First-principles data

NH2N adsorbed on Ir(100) was studied in r²SCAN+rVV10//rev-vdW-DF2 (remark: the same calculation in rev-vdW-DF2 missed its lab check), where its formation energy (against NH3(g) and H2(g)) equals 0.80 eV.

O_i in a-InGaZnO4 (at a site where it rests at charge 0 as a peroxide ion, with O bonded to Ga at 1.86 Å, Ga at 2.25 Å, and O bonded to Zn at 1.92 Å, Fermi level at the conduction band minimum, against ½O2) was studied in r²SCAN (remark: a learned potential made the glass; not checked against measurements, and a related check on crystals missed; one site in one model), where its formation energy (charge -2) equals -1.38 eV.